With r²SCAN, we obtain for rutile-like cobalt dicyanamide an average Bader charge of Co of 1.44 e, an average Bader charge of C of 1.77 e and an average Bader charge of N of -1.42 e.

With r²SCAN, we obtain for Ni4MgAs2 [P4_2/mnm] an electronic density of states at the Fermi level N(E_F) of 0.50 per eV per atom.

With r²SCAN, we obtain for Sc2NiZn [P4/mmm] a mean Bader atomic volume of scandium of 11.5 Å3, a mean Bader atomic volume of nickel of 22.7 Å3 and a mean Bader atomic volume of zinc of 22.1 Å3.

Calculations on C10H12I4N2Pb [P2_1/c] with r²SCAN+rVV10 yield an electron band mass of 0.50 mₑ.

With r²SCAN+rVV10, we obtain for BaBiAs2 [C2/m] a product of resistivity and electron mean free path along the least favourable axis of 369 ×10⁻¹⁶ Ω m².

Calculations on Zn5Ni [P-62m] with r²SCAN yield an electronic density of states at the Fermi level N(E_F) of 0.30 per eV per atom.

Calculations on SnNaF5 [C2/c] with r²SCAN shifted to the HSE06 gap yield a direct optical absorption onset E_onset at 1 μm⁻¹ of 7.47 eV, a calculated offset of the absorption onset above the band gap of 0.51 eV, a direct optical absorption onset E_onset at 10 μm⁻¹ of 7.99 eV, an α at 589 nm (direct transitions only) of 0.00 per μm and an ideal solar cell efficiency for a 0.5 μm thick absorber with direct absorption only of 0.0 %.

With r²SCAN, we obtain for Al3W4Zr2C3 [C2/c] an electric field gradient (EFG) V_zz at zirconium nuclei of 2.43 ×10²¹ V/m², a Zr-site field-gradient asymmetry parameter of 0.89, an abs(C_Q) for Zr of 10.3 MHz and a frequency of the uppermost Zr NQR line of 2.78 MHz.

Calculations on Pb3Cu3(PO4)4 [C2/c] with r²SCAN shifted to the HSE06 gap yield a n at 589 nm along the indicatrix axis 45° from the crystallographic c axis of 1.81, a real part of the refractive index for E ∥ b at 589 nm of 1.85 and a 589 nm refractive index along an indicatrix axis inclined at 19° to a of 1.89.

Calculations on Y2Rh5Zn2Sb [P4/mbm] with r²SCAN yield an electric field gradient (EFG) V_zz at antimony nuclei of 5.79 ×10²¹ V/m², a Sb-site field-gradient asymmetry parameter of 0.00, an abs(C_Q) for Sb of 76.1 MHz and a frequency of the uppermost Sb NQR line of 22.8 MHz.

Calculations on BaAgW2O8 [P-1] with r²SCAN yield a linear pressure coefficient of E_g of 14.2 meV/GPa, a calculated volume deformation potential of the band gap a_V of -0.74 eV, a calculated slope of the minimum direct gap vs. ln(V/V_0) of -0.22 eV, a d(log moment)/d(log volume) of -0.04 and an incompressibility K of 52.2 GPa.

With r²SCAN, we obtain for CuPdBaP2 [I-4m2] a ħω_p (intraband, unscreened) of 4.07 eV, a smallest principal Drude plasma energy ħω_p of 4.00 eV, a lowest plasmon excitation energy of 13.92 eV, a solar energy absorption of an opaque layer of 55 %, a T_lum (film thickness 10 nm) of 41 % and a width of the hyperbolic frequency range of 0.00 eV.